DFT results

## 2H-aluminum nitride, H–Ca complex (H_{i}–Ca_{Al}), spin-1/2 center with charge +1 and roughly C1 symmetry
r2SCAN on HSE06 geometries results
total spin population on the Al atoms: 0.00 electrons
total spin population on the Ca atoms: 0.05 electrons
total spin population on the H atoms: 0.00 electrons
total spin population on the N atoms: 0.95 electrons

## ordered Hf0.5Zr0.5O2 [No. 7], Ta–Al complex (Ta_{Hf}–Al_{Hf}), ferroelectric orthorhombic phase with alternating (001) planes of Hf and Zr, q = +1, S = 1/2, near-C1 symmetry
PBEsol on HSE06 geometries results
total spin population on the Al atoms: -0.01 electrons
total spin population on the Hf atoms: -0.01 electrons
total spin population on the O atoms: 1.02 electrons
total spin population on the Ta atoms: 0.00 electrons
total spin population on the Zr atoms: -0.01 electrons

## corundum (aluminum oxide), Bi on the Al site, spin-1/2 center with charge +1 and roughly C3 symmetry
r2SCAN on HSE06 geometries results
total spin population on the Al atoms: -0.01 electrons
total spin population on the Bi atoms: 0.24 electrons
total spin population on the O atoms: 0.77 electrons

## 4H-silicon carbide, Mg–Al complex (Mg_{Si}–Al_{Si}), 4H, charge state 0, S = 3/2, hexagonal and quasi-cubic Si sites, approximately Cs symmetry
r2SCAN on HSE06 geometries results
total spin population on the Al atoms: 0.01 electrons
total spin population on the C atoms: 2.78 electrons
total spin population on the Mg atoms: 0.15 electrons
total spin population on the Si atoms: 0.06 electrons